Computed values

Within r²SCAN+rVV10, Ba2CaSb2 (Ibam) is found to have an electrons per atom (filled shells, Ba 5p) of 6.0, a band centre from the valence band top (filled shells, Ba 5p) of -13.74 eV, an electrons per atom (filled shells, Sb 5s) of 1.8, a band centre from the valence band top (filled shells, Sb 5s) of -8.08 eV, an electrons per atom (filled shells, Sb 5p) of 5.0 and a band centre from the valence band top (filled shells, Sb 5p) of -1.22 eV.